## Ti3Ta2NbRu6 in I4mm, neutral Ta-on-Ti antisite (site 2 of 3), 24-atom cell, from the pure elements
r²SCAN+SOC results
remark: doubtful: it includes the strain energy of another functional's geometry
formation energy: 1.16 eV